Calculated properties

1. KLiSi2O5 (P21): r²SCAN rms displacement of Si along the a axis at 298 K 0.086 angstrom, root-mean-square displacement of silicon atoms along b at 298 K 0.075 angstrom, rms displacement of Si along c at 298 K 0.081 angstrom, rms displacement of O along the a axis at 298 K 0.108 angstrom, root-mean-square displacement of oxygen atoms along b at 298 K 0.103 angstrom, rms displacement of O along c at 298 K 0.109 angstrom
2. orthorhombic Ba1 Ge2 Sr3 (Pmc21): r²SCAN rms displacement of Ba along the a axis at 298 K 0.142 angstrom, root-mean-square displacement of barium atoms along b at 298 K 0.133 angstrom, rms displacement of Ba along c at 298 K 0.126 angstrom, rms displacement of Sr along the a axis at 298 K 0.134 angstrom, root-mean-square displacement of strontium atoms along b at 298 K 0.125 angstrom, rms displacement of Sr along c at 298 K 0.137 angstrom
3. Sc2TeSe2 (Immm): r²SCAN+rVV10 rms displacement of Sc along the a axis at 298 K 0.092 angstrom, root-mean-square displacement of scandium atoms along b at 298 K 0.090 angstrom, rms displacement of Sc along c at 298 K 0.105 angstrom, rms displacement of Te along the a axis at 298 K 0.085 angstrom, root-mean-square displacement of tellurium atoms along b at 298 K 0.205 angstrom, rms displacement of Te along c at 298 K 0.087 angstrom
4. Ba2CdBr6 (P21/c): r²SCAN+rVV10 rms displacement of Br along the a axis at 298 K 0.160 angstrom, root-mean-square displacement of bromine atoms along b at 298 K 0.148 angstrom, rms displacement of Br along c at 298 K 0.144 angstrom
5. monoclinic Pt2 Se6 Sn1 (C2/m): r²SCAN+rVV10 rms displacement of Pt along the a axis at 298 K 0.091 angstrom, root-mean-square displacement of platinum atoms along b at 298 K 0.065 angstrom, rms displacement of Pt along c at 298 K 0.078 angstrom, rms displacement of Sn along the a axis at 298 K 0.122 angstrom, root-mean-square displacement of tin atoms along b at 298 K 0.079 angstrom, rms displacement of Sn along c at 298 K 0.093 angstrom
6. PdGaF6 (P-1): r²SCAN rms displacement of Pd along the a axis at 298 K 0.077 angstrom, root-mean-square displacement of palladium atoms along b at 298 K 0.076 angstrom, rms displacement of Pd along c at 298 K 0.072 angstrom, rms displacement of Ga along the a axis at 298 K 0.083 angstrom, root-mean-square displacement of gallium atoms along b at 298 K 0.079 angstrom, rms displacement of Ga along c at 298 K 0.078 angstrom
7. trigonal As1 Ni1 O6 Rh1 (P-31c): r²SCAN+U rms displacement of O along c at 298 K 0.073 angstrom, u_rms of O perpendicular to c at 298 K 0.068 angstrom
8. MoSeCl3 (C2/c): r²SCAN+U+rVV10 rms displacement of Cl along the a axis at 298 K 0.143 angstrom, root-mean-square displacement of chlorine atoms along b at 298 K 0.166 angstrom, rms displacement of Cl along c at 298 K 0.132 angstrom
9. tetragonal Cu1 In5 Se8 (P-42m): r²SCAN+rVV10 rms displacement of Cu along c at 298 K 0.150 angstrom, u_rms of Cu perpendicular to c at 298 K 0.162 angstrom, rms displacement of In along c at 298 K 0.121 angstrom, u_rms of In perpendicular to c at 298 K 0.118 angstrom, rms displacement of Se along c at 298 K 0.113 angstrom, u_rms of Se perpendicular to c at 298 K 0.122 angstrom
10. monoclinic Ag2 Mn1 P2 S6 (C2/c): r²SCAN+rVV10 rms displacement of P along the a axis at 298 K 0.088 angstrom, root-mean-square displacement of phosphorus atoms along b at 298 K 0.088 angstrom, rms displacement of P along c at 298 K 0.113 angstrom, rms displacement of S along the a axis at 298 K 0.102 angstrom, root-mean-square displacement of sulfur atoms along b at 298 K 0.102 angstrom, rms displacement of S along c at 298 K 0.130 angstrom
11. tetragonal Ca1 N4 Si2 Zn1 (I-4): r²SCAN rms displacement of Ca along c at 298 K 0.118 angstrom, u_rms of Ca perpendicular to c at 298 K 0.066 angstrom, rms displacement of Zn along c at 298 K 0.085 angstrom, u_rms of Zn perpendicular to c at 298 K 0.081 angstrom, rms displacement of Si along c at 298 K 0.061 angstrom, u_rms of Si perpendicular to c at 298 K 0.056 angstrom
12. monoclinic CsNa2Cl3·2H2O (C2/c): r²SCAN rms displacement of Cs along the a axis at 298 K 0.160 angstrom, root-mean-square displacement of cesium atoms along b at 298 K 0.169 angstrom, rms displacement of Cs along c at 298 K 0.201 angstrom, rms displacement of Na along the a axis at 298 K 0.150 angstrom, root-mean-square displacement of sodium atoms along b at 298 K 0.164 angstrom, rms displacement of Na along c at 298 K 0.156 angstrom
13. tetragonal Ba1 Ge1 Mg1 (P4/nmm): r²SCAN rms displacement of Ba along c at 298 K 0.113 angstrom, u_rms of Ba perpendicular to c at 298 K 0.108 angstrom, rms displacement of Mg along c at 298 K 0.108 angstrom, u_rms of Mg perpendicular to c at 298 K 0.105 angstrom, rms displacement of Ge along c at 298 K 0.105 angstrom, u_rms of Ge perpendicular to c at 298 K 0.095 angstrom
14. orthorhombic Ge1 In3 O6 (Cmc21): r²SCAN rms displacement of In along the a axis at 298 K 0.079 angstrom, root-mean-square displacement of indium atoms along b at 298 K 0.077 angstrom, rms displacement of In along c at 298 K 0.076 angstrom, rms displacement of Ge along the a axis at 298 K 0.075 angstrom, root-mean-square displacement of germanium atoms along b at 298 K 0.072 angstrom, rms displacement of Ge along c at 298 K 0.071 angstrom
15. triclinic Ca2 Mo1 N3 (P-1): r²SCAN rms displacement of Ca along the a axis at 298 K 0.099 angstrom, root-mean-square displacement of calcium atoms along b at 298 K 0.084 angstrom, rms displacement of Ca along c at 298 K 0.089 angstrom, rms displacement of Mo along the a axis at 298 K 0.072 angstrom, root-mean-square displacement of molybdenum atoms along b at 298 K 0.064 angstrom, rms displacement of Mo along c at 298 K 0.068 angstrom
16. triclinic Co(CH4N2S)2(SCN)2 (P-1): r²SCAN+rVV10 rms displacement of Co along the a axis at 298 K 0.135 angstrom, root-mean-square displacement of cobalt atoms along b at 298 K 0.149 angstrom, rms displacement of Co along c at 298 K 0.111 angstrom, rms displacement of C along the a axis at 298 K 0.137 angstrom, root-mean-square displacement of carbon atoms along b at 298 K 0.141 angstrom, rms displacement of C along c at 298 K 0.125 angstrom
17. orthorhombic La2 Mn1 O2 Se2 (Cmc21): r²SCAN rms displacement of La along the a axis at 298 K 0.075 angstrom, root-mean-square displacement of lanthanum atoms along b at 298 K 0.081 angstrom, rms displacement of La along c at 298 K 0.088 angstrom, rms displacement of Mn along the a axis at 298 K 0.124 angstrom, root-mean-square displacement of manganese atoms along b at 298 K 0.139 angstrom, rms displacement of Mn along c at 298 K 0.107 angstrom
18. BaBPO5 (P3121): r²SCAN rms displacement of Ba along c at 298 K 0.081 angstrom, u_rms of Ba perpendicular to c at 298 K 0.087 angstrom, rms displacement of B along c at 298 K 0.070 angstrom, u_rms of B perpendicular to c at 298 K 0.081 angstrom, rms displacement of P along c at 298 K 0.068 angstrom, u_rms of P perpendicular to c at 298 K 0.077 angstrom
19. Sr2(CN2)Cl2 (C2/m): r²SCAN rms displacement of N along the a axis at 298 K 0.094 angstrom, root-mean-square displacement of nitrogen atoms along b at 298 K 0.119 angstrom, rms displacement of N along c at 298 K 0.116 angstrom, rms displacement of Cl along the a axis at 298 K 0.109 angstrom, root-mean-square displacement of chlorine atoms along b at 298 K 0.134 angstrom, rms displacement of Cl along c at 298 K 0.118 angstrom
20. FeC2O4·2H2O (C2/c): r²SCAN+U+rVV10 rms displacement of Fe along the a axis at 298 K 0.151 angstrom, root-mean-square displacement of iron atoms along b at 298 K 0.091 angstrom, rms displacement of Fe along c at 298 K 0.138 angstrom, rms displacement of H along the a axis at 298 K 0.189 angstrom, root-mean-square displacement of hydrogen atoms along b at 298 K 0.186 angstrom, rms displacement of H along c at 298 K 0.180 angstrom
21. LiGe2N3 (Cmc21): r²SCAN rms displacement of N along the a axis at 298 K 0.068 angstrom, root-mean-square displacement of nitrogen atoms along b at 298 K 0.067 angstrom, rms displacement of N along c at 298 K 0.067 angstrom
22. SnSiP3 (Pnma): r²SCAN rms displacement of Sn along the a axis at 298 K 0.100 angstrom, root-mean-square displacement of tin atoms along b at 298 K 0.105 angstrom, rms displacement of Sn along c at 298 K 0.113 angstrom, rms displacement of Si along the a axis at 298 K 0.091 angstrom, root-mean-square displacement of silicon atoms along b at 298 K 0.076 angstrom, rms displacement of Si along c at 298 K 0.094 angstrom
23. orthorhombic Al4 Ba1 O7 (Pmn21): r²SCAN rms displacement of Ba along the a axis at 298 K 0.114 angstrom, root-mean-square displacement of barium atoms along b at 298 K 0.129 angstrom, rms displacement of Ba along c at 298 K 0.108 angstrom, rms displacement of Al along the a axis at 298 K 0.074 angstrom, root-mean-square displacement of aluminum atoms along b at 298 K 0.078 angstrom, rms displacement of Al along c at 298 K 0.074 angstrom
24. orthorhombic SiSe2: r²SCAN+rVV10 rms displacement of Si along the a axis at 298 K 0.155 angstrom, root-mean-square displacement of silicon atoms along b at 298 K 0.158 angstrom, rms displacement of Si along c at 298 K 0.120 angstrom, rms displacement of Se along the a axis at 298 K 0.170 angstrom, root-mean-square displacement of selenium atoms along b at 298 K 0.177 angstrom, rms displacement of Se along c at 298 K 0.141 angstrom
25. trigonal F3 Y1 (P-3c1): r²SCAN rms displacement of Y along c at 298 K 0.067 angstrom, u_rms of Y perpendicular to c at 298 K 0.073 angstrom, rms displacement of F along c at 298 K 0.101 angstrom, u_rms of F perpendicular to c at 298 K 0.102 angstrom
26. triclinic Ag2 F8 Pd1 Ru1 (P-1): r²SCAN rms displacement of Ru along the a axis at 298 K 0.119 angstrom, root-mean-square displacement of ruthenium atoms along b at 298 K 0.121 angstrom, rms displacement of Ru along c at 298 K 0.101 angstrom, rms displacement of F along the a axis at 298 K 0.188 angstrom, root-mean-square displacement of fluorine atoms along b at 298 K 0.190 angstrom, rms displacement of F along c at 298 K 0.152 angstrom
27. rhombohedral Fe1 Ni1 Sb2 Ti2 (R3m): r²SCAN rms displacement of Ti along c at 298 K 0.066 angstrom, u_rms of Ti perpendicular to c at 298 K 0.067 angstrom, rms displacement of Fe along c at 298 K 0.062 angstrom, u_rms of Fe perpendicular to c at 298 K 0.060 angstrom, rms displacement of Ni along c at 298 K 0.065 angstrom, u_rms of Ni perpendicular to c at 298 K 0.068 angstrom
28. orthorhombic Cu1 Hg2 In1 S4 (Pmn21): r²SCAN rms displacement of In along the a axis at 298 K 0.118 angstrom, root-mean-square displacement of indium atoms along b at 298 K 0.115 angstrom, rms displacement of In along c at 298 K 0.114 angstrom, rms displacement of S along the a axis at 298 K 0.118 angstrom, root-mean-square displacement of sulfur atoms along b at 298 K 0.116 angstrom, rms displacement of S along c at 298 K 0.115 angstrom
29. rhombohedral Nb1 Ni2 Sc1 Sn2 (R3m): r²SCAN rms displacement of Sc along c at 298 K 0.071 angstrom, u_rms of Sc perpendicular to c at 298 K 0.071 angstrom, rms displacement of Nb along c at 298 K 0.061 angstrom, u_rms of Nb perpendicular to c at 298 K 0.062 angstrom, rms displacement of Ni along c at 298 K 0.067 angstrom, u_rms of Ni perpendicular to c at 298 K 0.067 angstrom
30. t-CPPD (Ca2P2O7·2H2O): r²SCAN rms displacement of Ca along the a axis at 298 K 0.085 angstrom, root-mean-square displacement of calcium atoms along b at 298 K 0.097 angstrom, rms displacement of Ca along c at 298 K 0.092 angstrom, rms displacement of H along the a axis at 298 K 0.166 angstrom, root-mean-square displacement of hydrogen atoms along b at 298 K 0.168 angstrom, rms displacement of H along c at 298 K 0.171 angstrom
31. hexagonal Ca1 Hg2 (P6/mmm): r²SCAN rms displacement of Ca along c at 298 K 0.108 angstrom, u_rms of Ca perpendicular to c at 298 K 0.145 angstrom, rms displacement of Hg along c at 298 K 0.178 angstrom, u_rms of Hg perpendicular to c at 298 K 0.125 angstrom
32. hexagonal S1 V1 (P63/mmc): r²SCAN rms displacement of V along c at 298 K 0.072 angstrom, u_rms of V perpendicular to c at 298 K 0.076 angstrom, rms displacement of S along c at 298 K 0.074 angstrom, u_rms of S perpendicular to c at 298 K 0.070 angstrom